BaPo (Fm-3m); HSE06; Voigt–Reuss–Hill shear modulus 15.84 GPa; isotropic Young's modulus in the Voigt–Reuss–Hill (VRH) scheme 39.76 GPa; elastic stiffness c11 64.51 GPa; elastic stiffness c12 8.33 GPa; elastic stiffness c44 10.58 GPa; VRH Poisson's ratio 0.255
Cl3Pb (No. 225); PBEsol; Voigt–Reuss–Hill shear modulus 9.87 GPa; isotropic Young's modulus in the Voigt–Reuss–Hill (VRH) scheme 26.44 GPa; elastic stiffness c11 73.35 GPa; elastic stiffness c12 4.70 GPa; elastic stiffness c44 2.75 GPa; VRH Poisson's ratio 0.340
Zr3TiPt4Pd8 (I4/mmm); EAM (force field); Voigt–Reuss–Hill shear modulus 25.61 GPa; isotropic Young's modulus in the Voigt–Reuss–Hill (VRH) scheme 73.07 GPa; largest normal-mode wavenumber at the simulation cell's Brillouin-zone center 220.2 1/cm; ZrPtPd2–TiPtPd2 mixing energy (P4/mmm endmembers as reference) -7.447 meV/atom; VRH Poisson's ratio 0.427; polycrystalline P-wave velocity 4.075 km s⁻¹
Ga2In5N7 (No. 119); PBEsol; Voigt–Reuss–Hill shear modulus 62.67 GPa; isotropic Young's modulus in the Voigt–Reuss–Hill (VRH) scheme 164.7 GPa; elastic stiffness c11 251.3 GPa; elastic stiffness c12 65.66 GPa; elastic stiffness c13 124.1 GPa
Fe2Pd8Al (C2/m); EAM (force field); Voigt–Reuss–Hill shear modulus 48.80 GPa; isotropic Young's modulus in the Voigt–Reuss–Hill (VRH) scheme 133.9 GPa; VRH Poisson's ratio 0.372; polycrystalline P-wave velocity 4.797 km s⁻¹; S-wave velocity of the polycrystalline material 2.164 km s⁻¹; elastic Debye temperature θ_D 299.0 K
ordered CdSnP0.5Sb1.5 (No. 5); SevenNet-0 (machine-learned potential); Voigt–Reuss–Hill shear modulus 8.26 GPa; isotropic Young's modulus in the Voigt–Reuss–Hill (VRH) scheme 23.11 GPa; VRH Poisson's ratio 0.399
IrO4Ti (No. 109); PBEsol; Voigt–Reuss–Hill shear modulus 85.95 GPa; isotropic Young's modulus in the Voigt–Reuss–Hill (VRH) scheme 232.2 GPa; elastic stiffness c11 495.1 GPa; elastic stiffness c12 50.25 GPa; elastic stiffness c13 228.0 GPa; elastic stiffness c33 334.6 GPa
C3N4Ti7 (No. 166); PET-OMAD-S (machine-learned potential); Voigt–Reuss–Hill shear modulus 177.3 GPa; isotropic Young's modulus in the Voigt–Reuss–Hill (VRH) scheme 433.7 GPa; elastic stiffness c11 488.4 GPa; elastic stiffness c12 136.6 GPa; elastic stiffness c13 159.6 GPa; elastic stiffness c33 460.4 GPa
Al11InSb12 (Cm); PET-OMAD-S (machine-learned potential) (remark: doubtful: it relaxed to a cell whose proportions differ from the given one's by over 8%); Voigt–Reuss–Hill shear modulus 23.22 GPa; isotropic Young's modulus in the Voigt–Reuss–Hill (VRH) scheme 61.15 GPa; largest normal-mode wavenumber at the simulation cell's Brillouin-zone center 241.1 1/cm; InSb–AlSb mixing energy (Cmcm endmembers as reference) 6.351 meV/atom; VRH Poisson's ratio 0.317; polycrystalline P-wave velocity 3.918 km s⁻¹
WMoC (P-3m1); MACE-MPA-0 (machine-learned potential); Voigt–Reuss–Hill shear modulus 109.6 GPa; isotropic Young's modulus in the Voigt–Reuss–Hill (VRH) scheme 289.4 GPa; elastic stiffness c11 402.9 GPa; elastic stiffness c12 168.4 GPa; elastic stiffness c13 209.9 GPa; elastic stiffness c33 443.1 GPa
Cd3Zn2S2Te3 (Imm2); Stillinger-Weber (force field); Voigt–Reuss–Hill shear modulus 19.76 GPa; isotropic Young's modulus in the Voigt–Reuss–Hill (VRH) scheme 52.73 GPa; VRH Poisson's ratio 0.334; polycrystalline P-wave velocity 3.800 km s⁻¹; S-wave velocity of the polycrystalline material 1.896 km s⁻¹; elastic Debye temperature θ_D 209.4 K
Cu2HPS4 (No. 1); PBEsol; Voigt–Reuss–Hill shear modulus 29.08 GPa; isotropic Young's modulus in the Voigt–Reuss–Hill (VRH) scheme 73.40 GPa; largest normal-mode wavenumber at the simulation cell's Brillouin-zone center 2190 1/cm; VRH Poisson's ratio 0.262; polycrystalline P-wave velocity 4.960 km s⁻¹; S-wave velocity of the polycrystalline material 2.817 km s⁻¹